Calculated properties

Mn₂NbO₂₄P₆V₃ in P1 was studied in r2SCAN+U, where its net magnetization equals 0.00 μB per atom.